Computed values

With PBEsol on r²SCAN geometries, we obtain for platinum diffusion by exchange with a vacancy in copper dialuminide [I4/mcm, #140] (starting from Pt on Al's site and a vacancy of Al, whose lowest pair has Pt moved to Cu's site) (remark: not checked against measurements; the host rearranges differently round the pair and the lone vacancy) a solute–vacancy binding enthalpy at 0 K (positive when the pair is bound) of 0.28 eV.

With RPBE on r²SCAN geometries, we obtain for silver diffusion by exchange with a vacancy in zirconium carbide [Fm-3m, #225] (on Zr's site, paired with a vacancy of Zr) (remark: not checked against measurements; a lower resting form isn't counted) a solute–vacancy binding enthalpy at 0 K (positive when the pair is bound) of 3.13 eV.

With optB86b-vdW on r²SCAN geometries, we obtain for germanium diffusion by exchange with a vacancy in niobium disilicide [P6_222, #180] (on Si's site, paired with a vacancy of Si) (remark: not checked against measurements) a solute–vacancy binding enthalpy at 0 K (positive when the pair is bound) of 0.16 eV.

Calculations on zinc diffusion by exchange with a vacancy in OsAl [Pm-3m, #221] (on Al's site, paired with a vacancy of Al) with PBEsol on r²SCAN geometries (remark: not checked against measurements; in the lowest pair an atom of Os has filled the Al vacancy and left its own site empty) yield a solute–vacancy binding enthalpy at 0 K (positive when the pair is bound) of 0.24 eV.